First-principles data

crystal, space group, system, method, remark, result, experiment
ScGe2TaO8, I-4, -, HSE06+BSE, -, binding energy of the first direct exciton 0.721 eV; optical gap (lowest bright exciton) 4.554 eV; BSE refractive index at 589 nm 2.233, -
PbSiO4, I-4, -, HSE06+BSE, -, binding energy of the first direct exciton 1.591 eV; optical gap (lowest bright exciton) 2.454 eV, -
strontium scandium tantalum oxide (Sr2ScTaO6), I4/m, -, HSE06+BSE, -, binding energy of the first direct exciton 0.576 eV; BSE refractive index at 589 nm 2.193, -
Zr2SiGeO8, I-4m2, "+2% biaxial strain in the (110) plane, other dimensions held", G0W0+BSE, -, binding energy of the first direct exciton 0.762 eV; optical gap (lowest bright exciton) 6.395 eV; BSE refractive index at 589 nm 2.046, -
vacancy-ordered double perovskite Rb2SnCl6, Fm-3m, -, HSE06+BSE, -, binding energy of the first direct exciton 1.362 eV, -
KBaSeBr, P4/mmm, on the lattice of KBaSeCl, HSE06+BSE, -, binding energy of the first direct exciton 0.574 eV; optical gap (lowest bright exciton) 2.613 eV; BSE refractive index at 589 nm 2.278, -
double perovskite Ba2ScNbO6, -, -, HSE06+BSE, -, binding energy of the first direct exciton 0.518 eV; BSE refractive index at 589 nm 2.330, -
cubic YOF, F-43m, -, HSE06+BSE, -, binding energy of the first direct exciton 1.232 eV; optical gap (lowest bright exciton) 6.386 eV; BSE refractive index at 589 nm 1.960, YOF (orthorhombic): refractive index 1.76 (at 589 nm)
RbScGeCl6, P312, -2.25% biaxial strain in the (10-10) plane, G0W0+BSE, -, binding energy of the first direct exciton 1.273 eV; optical gap (lowest bright exciton) 4.501 eV; BSE refractive index at 589 nm 1.859, -
palmierite-type Ba3Nb2O8, R-3m, "-2.4% biaxial strain in the (0001) plane, other dimensions held", HSE06+BSE, -, binding energy of the first direct exciton 1.248 eV; optical gap (lowest bright exciton) 5.242 eV; BSE refractive index at 589 nm 2.014, -
B-type Sc2O3, C2/m, -, HSE06+BSE, -, binding energy of the first direct exciton 0.672 eV; optical gap (lowest bright exciton) 5.006 eV; BSE refractive index at 589 nm 2.197, Sc2O3 (Ia-3): refractive index 1.994 (at 589 nm)
Si2N2O, Cc, -, HSE06+BSE, -, binding energy of the first direct exciton 0.574 eV; optical gap (lowest bright exciton) 6.247 eV; BSE refractive index at 589 nm 1.933, "Si2N2O (sinoite, Cmc21): refractive index 1.855 (at 589 nm, greatest principal value)"
Hf2N2S, Immm, -2.4% uniaxial strain along [010], HSE06+BSE, -, binding energy of the first direct exciton 0.249 eV; optical gap (lowest bright exciton) 2.948 eV; BSE refractive index at 589 nm 2.873, -
yttrium gallium aluminum nitride (YGaAl3N5), Imm2, on the lattice of InGaAl3N5, HSE06+BSE, -, binding energy of the first direct exciton 0.351 eV; BSE refractive index at 589 nm 2.334, -
scheelite-type HfGeO4, -, -1.2% biaxial strain in the (001) plane, HSE06+BSE, -, binding energy of the first direct exciton 0.425 eV; optical gap (lowest bright exciton) 6.051 eV; BSE refractive index at 589 nm 2.100, -
gallium tantalum oxide (GaTaO4), C2/m, -, HSE06+BSE, -, binding energy of the first direct exciton 1.061 eV; optical gap (lowest bright exciton) 5.311 eV; BSE refractive index at 589 nm 2.073, -
CaMgSeS, Amm2, -1.2% uniaxial strain along [010], HSE06+BSE, -, binding energy of the first direct exciton 0.418 eV; BSE refractive index at 589 nm 2.475, -
RbLi2BN2, I4/mmm, on the lattice of KLi2BN2, HSE06+BSE, -, binding energy of the first direct exciton 0.633 eV; BSE refractive index at 589 nm 1.998, -
AlNbO4, P2/c, +1% biaxial strain in the (100) plane, G0W0+BSE, -, binding energy of the first direct exciton 0.686 eV; optical gap (lowest bright exciton) 4.438 eV; BSE refractive index at 589 nm 2.276, -
strontium zirconium fluoride (SrZrF6), Fm-3m, -, HSE06+BSE, -, binding energy of the first direct exciton 3.903 eV; optical gap (lowest bright exciton) 6.111 eV; BSE refractive index at 589 nm 1.443, -
lanthanum copper sulfide (LaCuS2), P3m1, -, HSE06+BSE, doubtful, binding energy of the first direct exciton 0.236 eV; optical gap (lowest bright exciton) 2.686 eV; BSE refractive index at 589 nm 3.211, -
calcium hafnium oxide (CaHfO3), R-3, -, HSE06+BSE, -, binding energy of the first direct exciton 0.848 eV; optical gap (lowest bright exciton) 5.903 eV; BSE refractive index at 589 nm 2.017, -
BaAl2Ge2O8, P-3, -, HSE06+BSE, -, binding energy of the first direct exciton 1.050 eV; optical gap (lowest bright exciton) 4.989 eV; BSE refractive index at 589 nm 1.715, -
strontium zinc fluoride (SrZn2F6), P-31m, +1% uniaxial strain along [1-100], HSE06+BSE, -, binding energy of the first direct exciton 1.748 eV; optical gap (lowest bright exciton) 5.945 eV; BSE refractive index at 589 nm 1.522, -